{"compound": "bare NiSi(010), in the setting Pnma, whose b is the shortest axis", "system": "surface Ni atom (bonded to 4 Si, and to F of the adsorbate; 0.1 Å above the adsorbate-free surface's top heavy atom) beside intact adsorbed MoF6, coverage 0.89 per nm²", "method": "r²SCAN ΔSCF on r²SCAN+rVV10 geometries", "remark": "its lab check passed, but had no case like this; the thin slab distorts; the surface is metastable, as it has a lower form; partly dissociated, with a bond stretched by over 18%; its calibration, in a metal, may not carry over; at best metastable, as a reacted form is lower", "binding energy Eb of the nickel 2p3/2 level with respect to the Fermi energy after calibration to one experimental line [eV]": 852.76}
{"compound": "clean NiAl(110)", "system": "surface Ni atom (bonded to 6 Al and 4 Ni, and to C and S of the adsorbate; 0.1 Å below the adsorbate-free surface's top heavy atom) beside intact adsorbed COS, θ = 1.08 nm⁻²", "method": "PBEsol ΔSCF on r²SCAN+rVV10 geometries", "remark": "its lab check passed, but had no case like this; at best metastable, as a reacted form is lower", "binding energy Eb of the nickel 2p3/2 level with respect to the Fermi energy after calibration to one experimental line [eV]": 852.60, "Ni 2p3/2 chemical shift referenced to the substrate's own Ni 2p3/2 line [eV]": -0.27}